Computed values

Compound & Space group & Theory & Remark & Result \\
\hline
Hf4Os6IrGe6 & Im-3m, no. 229 & r2SCAN & - & volume 15.9 Å^3/atom \\
Sr4MnRuO8 & Cmmm, no. 65 & r2SCAN+U & the magnetic order is undecided & max. atomic moment 3.32 μB; saturation magnetization 0.00 T; energy change from FM to the most stable non-FM ordering -21 meV per magnetic atom \\
Rb2NbOCl5 & I4mm, no. 107 & r2SCANh & - & theoretical VBM–CBM gap 3.12 eV \\
V3Cr3BP2 & P-62m, no. 189 & r2SCAN & - & G 146.8 GPa; modulus of elasticity 362 GPa \\